Calculated properties

PBEsol on r2SCAN+rVV10 geometries run on (Sc, P) co-doped anatase TiO₂ (1 Sc_Ti + 1 P_Ti in 8 f.u.), lowest arrangement found, stress-free, space group Cm, the ideal anatase cell's axes a ≤ b (remark: not checked against measurements) finished: average BEC of P along a = 4.05 e, average Born effective charge of P along the b axis = 5.50 e, mean P Born charge Z* parallel to the c axis = 4.67 e, average BEC of O along a = -3.02 e, average Born effective charge of O along the b axis = -2.81 e, mean O Born charge Z* parallel to the c axis = -2.43 e